B1WC predicts that BaCa2Pb3S6 (C2/m) (remark: doubtful: it includes the strain energy of another functional's geometry) has a ΔE_mix vs. R-3m CaPbS2 and R-3m BaPbS2 of 12.71 meV per atom.